pristine Ru(0001), N atom (in C8H24N4Ta; bonded to 2 C and Ta) of the adsorbed product of the step Ta(NMe2)5 → Ta(NMe2)4* + NMe2*, coverage 0.99 per nm² by r2SCAN ΔSCF on r2SCAN+rVV10 geometries (remark: not checked against measurements; the product may have lower forms; the hole is probably overscreened in this small cell; a charge-transfer final state, so the main line may lie higher) => core-level N 1s binding-energy shift (relative to N bonded to 2 C and Ta in gaseous Ta(NMe2)5, a mean over 5 such atoms, after adding the adsorbate-free surface's work function) 0.39 eV, final-state (screening) part of the N 1s shift (relative to N bonded to 2 C and Ta in gaseous Ta(NMe2)5, a mean over 5 such atoms, after adding the adsorbate-free surface's work function) -1.65 eV
bare, unpassivated NiSi(010) (space group No. 62, Pnma setting, b shortest), N atom (bonded to 2 C and Zr, and to Si of the surface; one of 2 alike) of intact adsorbed Zr(NEtMe)4, coverage 0.44 per nm² by PBEsol ΔSCF on r2SCAN+rVV10 geometries (remark: not checked against measurements; the thin slab distorts; the surface is metastable, as it has a lower form; partly dissociated, with a bond stretched by over 18%) => core-level N 1s binding-energy shift (relative to N bonded to 2 C and Zr in gaseous Zr(NEtMe)4, after adding the adsorbate-free surface's work function) 0.94 eV
am-InGaZnO4 with a surface OH concentration of 6.9 per nm², N atom (bonded to 2 C and In; accepting an H bond from O) of intact adsorbed In(NMe2)3, coverage 0.86 per nm² by PBEsol ΔSCF on r2SCAN+rVV10 geometries (remark: not checked against measurements; one small patch, and a learned potential made the glass; the surface is metastable, as it has a lower form) => core-level N 1s binding-energy shift (relative to N bonded to 2 C and In in gaseous In(NMe2)3) 0.20 eV
bare TiN(100), N atom (bonded to H, and to Ti of the surface) of intact adsorbed NH, coverage 0.86 per nm² by r2SCAN ΔSCF on r2SCAN+rVV10 geometries (remark: not checked against measurements; a bond of the surface opens) => core-level N 1s binding-energy shift (relative to N bonded to 3 H in gaseous NH3, after adding the adsorbate-free surface's work function) -6.92 eV, initial-state part of the N 1s shift (relative to N bonded to 3 H in gaseous NH3, after adding the adsorbate-free surface's work function) -2.02 eV, final-state (screening) part of the N 1s shift (relative to N bonded to 3 H in gaseous NH3, after adding the adsorbate-free surface's work function) -4.90 eV
surface-fluorinated (-111)-oriented monoclinic HfO2 (fluorine areal density 18.3 nm⁻²), N atom (bonded to 2 C and Hf, and to Hf of the surface) of intact adsorbed HfCp(NMe2)3, coverage 0.76 per nm² by HSE06 ΔSCF on r2SCAN+rVV10 geometries (remark: not checked against measurements; the surface is metastable, as it has a lower form; a bond of the surface opens) => core-level N 1s binding-energy shift (relative to N bonded to 2 C and Hf in gaseous HfCp(NMe2)3, a mean over 3 such atoms) 3.08 eV
trimethylsilylated α-cristobalite SiO2(101) (2.4 OSiMe3/nm², 2.4 OH/nm²), N atom (in a molecule with no bond to the surface; bonded to 2 C and Zr; one of 3 alike) of intact adsorbed ZrCp(NMe2)3, coverage 0.61 per nm² by r2SCAN ΔSCF on r2SCAN+rVV10 geometries (remark: not checked against measurements; one of several forms of this termination) => core-level N 1s binding-energy shift (relative to N bonded to 2 C and Zr in gaseous ZrCp(NMe2)3, a mean over 3 such atoms) -0.74 eV, initial-state part of the N 1s shift (relative to N bonded to 2 C and Zr in gaseous ZrCp(NMe2)3, a mean over 3 such atoms) -0.18 eV, final-state (screening) part of the N 1s shift (relative to N bonded to 2 C and Zr in gaseous ZrCp(NMe2)3, a mean over 3 such atoms) -0.56 eV
bare cubic TaN(100), distorted, N atom (bonded to 2 C and Zr, and to Ta of the surface; N-C 1.47 to 1.48 Å, N-Zr 2.33 Å, N-surface Ta 2.33 Å; one of 2 alike) of intact adsorbed Zr(NEtMe)4, coverage 0.65 per nm² by RPBE ΔSCF on r2SCAN+rVV10 geometries (remark: not checked against measurements; the thin slab distorts; the surface is metastable, as it has a lower form; the slab is probably too thin, so it may be 0.4 eV off; the hole is probably overscreened in this small cell) => core-level N 1s binding-energy shift (relative to N bonded to 2 C and Zr in gaseous Zr(NEtMe)4, after adding the adsorbate-free surface's work function) -0.38 eV
β-Si3N4(0001) surface with 6.0 NH2 and 6.0 NH groups per nm², N atom (in a molecule with no bond to the surface; bonded to 2 C and Ti; accepting an H bond from N; one of 4 alike) of intact adsorbed Ti(NMe2)4, coverage 0.67 per nm² by HSE06 ΔSCF on r2SCAN+rVV10 geometries (remark: not checked against measurements) => core-level N 1s binding-energy shift (relative to N bonded to 2 C and Ti in gaseous Ti(NMe2)4) -0.65 eV